Calculations on the reaction AlH2(Me-amd)* → AlH(Me-amd)* + H* on Al/Ir-terminated IrAl(110) (Me-amd: N,N'-dimethylacetamidinate) with rev-vdW-DF2 (remark: this method puts whole depositions too far uphill; a bond is so stretched that an adsorbate may be little more than its pieces) yield a reaction energy (each species adsorbed separately) of -0.15 eV.

Calculations on complex of one oxygen vacancy and 2 fluorine atoms near the a-Al2O3/a-InGaZn4O7 interface (distance from interface 2 into the amorphous Al2O3: 0.4 Å) with HISS (remark: one site in one model; shallow levels aren't counted) yield a stable charge across the gap of amorphous InGaZn4O7 of 0.00 e.

Calculations on the removal of one surface atom as CH4(g) on initially clean diamond(100)-(2×1) with symmetric dimers after adsorption of 23.7 H atoms per nm² (periodic surface cell, 1.01 nm² in area) with r2SCAN+rVV10 (remark: not checked against measurements; a rebuilt layer, which a real surface needn't reach; an upper bound; r2SCAN+rVV10's magnetism here may be an artefact) yield a removal energy (at the easiest site found, with any ligands taken from the surface) of 3.11 eV.

Calculations on a shorted capacitor of tetragonal (P4mm) BaTiO3 (001) between Au(001) electrodes (17 cation planes thick, ending in TiO2, fcc Au strained to fit the film, abrupt single-domain model, planes counted from the interface that the polarization points away from) with r2SCAN+rVV10 (remark: not checked against measurements) yield a mean cation Bader charge in cation plane 13 of 2.28 e, a mean cation Bader charge in cation plane 14 of 1.56 e, a mean cation Bader charge in cation plane 15 of 2.29 e, a mean cation Bader charge in cation plane 16 of 1.56 e and a mean cation Bader charge in cation plane 17 of 2.24 e.

With r2SCAN+rVV10, we obtain for the reaction O-H* + Hf(NMe2)4 → O-Hf(NMe2)3* + HNMe2 (Hf(NMe2)4 = tetrakis(dimethylamido)hafnium) at a full inhibitor layer of hexanethiol (bound by HexSH + OH* → C6H13S* + H2O; 4.2 per nm²) on amorphous HfO2 with 6.7 OH per 100 Å² of surface (1.19 nm² of surface per supercell) (remark: one patch of a glass that a learned potential made) a Bader charge of the reacting H atom at the transition state of 0.57 e, a Bader charge of the reacting Hf atom at the transition state of 2.48 e and a Bader charge of the reacting N atom at the transition state of -1.23 e.

Calculations on an O atom (neighbours In at 2.10 Å (which has 5 O), In at 2.21 Å (6 O), In at 2.21 Å (6 O); 2.48 Å from the defect) at an O vacancy (charge +2; the missing O was bonded to 3 In; nearest metals In at 2.5 Å, In at 2.7 Å, In at 2.8 Å, In at 2.9 Å and In at 3.6 Å) in a-In2O3 (spectral broadening 1 eV, measured ZnO peak used as the energy calibration standard) with r2SCAN with a full core hole (remark: such values missed their lab check; a learned potential made the glass) yield an onset of the O K-edge absorption (where the cross-section reaches 0.25 Mb) of 530.61 eV, a centroid of the O K-edge absorption (over 528 to 548 eV) of 538.10 eV, a peak energy of the O K-edge absorption (1st of 3 peaks) of 533.1 eV, a peak energy of the O K-edge absorption (2nd of 3 peaks) of 538.3 eV and a peak energy of the O K-edge absorption (3rd of 3 peaks) of 543.1 eV.

Calculations on the reaction EtSH → SEt* + H* (by S-H scission, opening one of the surface's Si-O bonds; EtSH = ethanethiol) on amorphous SiO2 with 4.1 OH per nm² (1.45 nm² cell, gas at 10 Pa) with transition-state theory on HSE06-D3(BJ)//r2SCAN+rVV10 (remark: r2SCAN+rVV10 missed its lab check on sticking probabilities; a lower path may exist; one patch of a glass that a learned potential made; the product can fall back, so it assumes a further step that takes 1 s; the slab has a lower form; with estimated vibrations) yield a log10 of the net rate per site in s⁻¹, ignoring competing reactions (150 °C) of -14.0, a log10 of the net rate per site in s⁻¹, ignoring competing reactions (250 °C) of -14.0, a log10 of the net rate per site in s⁻¹, ignoring competing reactions (350 °C) of -13.9 and a log10 of the net rate per site in s⁻¹, ignoring competing reactions (450 °C) of -13.9.

Calculations on a Zn atom (neighbours O at 1.98, 2.01, 2.03 and 2.03 Å; nearest metal Zn at 2.90 Å; 1.84 Å from the defect) at an O vacancy (charge +2; the missing O was bonded to 1 In, 1 Ga and 2 Zn; nearest metals Zn at 1.8 Å, In at 2.1 Å, Zn at 2.5 Å, Ga at 2.7 Å and Zn at 3.1 Å) in a-In–Ga–Zn–O with cation ratio In:Ga:Zn = 2:1:3 with LAK ΔSCF on r2SCAN geometries (remark: not checked against measurements; a learned potential made the glass; includes a lasting rearrangement of the glass; without the cell's charged background, about 0.2 eV higher per unit of positive charge) yield a core-level Zn 2p binding-energy shift (relative to its element's mean in the defect-free film) of 0.92 eV.

Calculations on the gas-phase dissociative ionization e⁻ + RuOBr4 → RuOBr3 + Br⁺ + 2 e⁻ with r2SCAN-D4//ωB97X-D3(BJ) (remark: not checked against measurements) yield a thermochemical threshold energy at 0 K of 13.11 eV.

Calculations on a freestanding 0.63-nm-thick (110)-oriented thin film of cubic RuAl (Pm-3m, No. 221) (3 atomic planes, ordered array of 7.9 Cl adatoms per nm² on the upper surface) with RPBE on rescaled r2SCAN geometries (remark: functionals differ widely on its moments) yield a largest atomic magnetic moment of 0.00 μB.

Calculations on the reaction CH3(g) + H* → CH4(g) (abstraction by a radical) at a surface C atom at a step's edge on H-terminated 4H-SiC(0001) with bilayer steps (slab model with a 2.62 nm² lateral cell) with transition-state theory on HSE06-D3(BJ)//r2SCAN+rVV10 (remark: r2SCAN+rVV10 missed its lab check on barriers) yield a log10 of the rate of crossing the barrier in s⁻¹ (from the gas at 1 Torr, per free site, 1100 °C) of 2.7, a log10 of the rate of crossing the barrier in s⁻¹ (from the gas at 1 Torr, per free site, 1350 °C) of 3.0 and a log10 of the rate of crossing the barrier in s⁻¹ (from the gas at 1 Torr, per free site, 1600 °C) of 3.2.

Calculations on F_O in the TiN(001)/a-ZrO2/TiN(001) stack (2.0 angstrom from the electrode's outer atomic plane at interface no. 1, bonding partners 1 Ti and 3 Zr, 8.6×10¹³ per square centimetre) with DFT-r2SCAN (remark: one site in one model; includes another atom's leaving its site) yield a number of Bader electrons that the electrode gains from the defect of 0.86, a length of the F atom's shortest bond, to Ti of 2.12 Å and a Bader charge of the F atom of -0.82 e.

Calculations on the surface reaction MoCl_ad → Mo_ad + Cl_ad on Si/Mo(110) (Si precoverage 14.3 atoms nm⁻²) (slab area 1.12 × 10⁻¹⁴ cm² per cell) with RPBE//rev-vdW-DF2 (remark: this method puts whole depositions too far uphill; the surface itself rearranges) yield a reaction energy (each species adsorbed separately) of 0.22 eV.

Calculations on gaseous CoF3 (name: cobalt trifluoride) with ωB97X-D3(BJ) yield a zero-point energy of 0.163 eV.

Calculations on O at an interstitial site in amorphous In-Zn oxide (In:Zn = 5:1 at. ratio) (site optimized at q = 0 to a peroxide unit, with In neighbors 2.12 and 2.19 Å from one O and 2.18 and 2.42 Å from the other) with DFT-r2SCAN (remark: a learned potential made the glass; not checked against measurements, and a related check on crystals missed; a single hole may be bound too weakly; one site in one model) yield a transition level below conduction band (0/-1) of -0.06 eV, a transition level below conduction band (-1/-2) of 0.46 eV, a transition level above valence band (0/-1) of 1.01 eV and a transition level above valence band (-1/-2) of 0.50 eV.

Calculations on the reaction Hf(MeCp)2Me(OMe) → Hf(MeCp)2(OMe)* + Me* (Hf(MeCp)2Me(OMe) = methoxo(methyl)bis(methylcyclopentadienyl)hafnium) at a full inhibitor layer of bis(dimethylamino)dimethylsilane (bound by SiMe2(NMe2)2 → SiC4H12N* + C2H6N*; 1.3 per nm²) on bare W(110) slab (1.48 nm² of surface per supercell) with rev-vdW-DF2//r2SCAN+rVV10 (remark: not checked against measurements; an unconfirmed saddle; the inhibitors move aside, over an unknown barrier) yield a transition-state energy (relative to the separated reactants) of 1.60 eV, an activation barrier (from the adsorbed state) of 2.28 eV and a shift of the transition-state energy by the inhibitor (inhibited less uninhibited surface, each at its best site) of 4.14 eV.